{"compound": "Pt2VSi3", "space_group": "Pmc21", "system": "neutral missing Pt atom (next to 2 Pt, 5 Si and 3 V), supercell size: 24 atoms", "method": "DFT (r2SCAN)", "electronic DOS in a window of about ±0.4 eV centered on the Fermi energy [states/eV per atom]": 0.350}
{"compound": "Ti5Ge3", "space_group": "P63/mcm", "system": "Ta substituting for Ti (8-fold site), 1 in 20", "method": "r2SCAN+rVV10", "electronic DOS in a window of about ±0.4 eV centered on the Fermi energy [states/eV per atom]": 0.658}